{"compound": "Ni at the Cu Σ11 (332) symmetric tilt GB with [1-10] tilt axis (fcc)", "system": "solute on the Cu site 2.7 Å away from the interface plane, boundary area of 1.20 nm² per solute atom", "method": "DFT-r2SCAN", "remark": "this method missed its lab check", "segregation energy relative to a substitutional site in bulk Cu (negative = favorable segregation) [eV]": 0.00}